Calculated properties

We ran r2SCAN on the (110) facet of Cu₂Ga₂TeSe₃ in C2 (Cu-terminated, with Se beneath, from the bulk band edges) and found that its conduction band minimum below the vacuum level is 4.28 eV.
When the (310) surface of Zn2SnO4 in Cmmm (ending in half a plane of O over Zn, half a plane of O and Sn) is calculated with r2SCAN, the surface energy is 1.00 J/m^2.
When the (101̄) facet of AgMn(PO₄)₂ in C2/m (O-terminated, with O and 2 O beneath) is calculated with r2SCAN, the occupied surface-state energy referenced to the valence band top is 0.14 eV, the surface LUMO depth below the bulk conduction band minimum is 0.11 eV and the isotropic part of the surface stress tensor (positive for tension) is 1.6 N/m.
When the (021) surface of K2TeOF4 in Cmcm (ending in K over KOF2, from the bulk band edges) is calculated with r2SCAN, the conduction band minimum below the vacuum level is 0.85 eV.
When the (111) surface of Cu2TiAl in Fm-3m (ending in half a plane of Cu over Al) is calculated with r2SCAN, the work function φ is 3.97 eV.
When a palladium monovacancy in Rb₃PdH₅ in P4/mbm (assuming phase equilibrium with the bulk decomposition products) is calculated with r²SCAN with HSE06 band edges, the formation energy with the Fermi level at midgap is 1.77 eV.
We ran r²SCAN+rVV10 on the (0001) facet of Bi₂S₃ in R3̄m (S-terminated, with Bi beneath, from the bulk band edges) and found that its ionization energy is 6.30 eV.
We ran PBE0 on a complex of lithium on the zinc site and magnesium on the zinc site in InGaZnO₄ in P2/m (ordered alloy) and found that its E_bind (> 0 is attractive) for (Li_{Zn}–Mg_{Zn})[+] from Li_{Zn}[+] + Mg_{Zn}[0] is 0.12 eV, its E_bind (> 0 is attractive) for (Li_{Zn}–Mg_{Zn})[0] from Li_{Zn}[0] + Mg_{Zn}[0] is 0.02 eV and its E_bind (> 0 is attractive) for (Li_{Zn}–Mg_{Zn})[−] from Li_{Zn}[−] + Mg_{Zn}[0] is 0.03 eV.